DFT results

Compound, Symmetry, Case, Functional, "Q_Bader(He), lowest-energy fault site [e]", Closest helium–aluminum contact at the energetically preferred site inside the fault [angstrom], Bader charge of He far from the fault [e], Shortest He–Al bond length far from the fault [angstrom], ΔV_rel at a site remote from the fault plane [Å³]
Al, Fm-3m, interstitial He at the coherent twin boundary on (111), r²SCAN (VASP), -0.2, 2.002, -0.3, 2.156, 12.6